crystal & system & theory & expectation value of the total spin-squared operator S² at r = 0.45 Å & expectation value of the total spin-squared operator S² at r = 0.5 Å & expectation value of the total spin-squared operator S² at r = 0.6 Å & expectation value of the total spin-squared operator S² at r = 0.7 Å & expectation value of the total spin-squared operator S² at r = 0.8 Å & expectation value of the total spin-squared operator S² at r = 0.9 Å \\
\hline
Hf + Hg system (two neutral atoms in free space) & lowest state identified, spin-unrestricted SCF & scalar-relativistic r2SCAN & 2.03 & 2.00 & 2.01 & 2.01 & 2.01 & 6.01 \\
Os + Hg system (two neutral atoms in free space) & lowest state identified, spin-unrestricted SCF & scalar-relativistic r2SCAN & 2.01 & 0.00 & 0.61 & 0.27 & 2.01 & 2.01 \\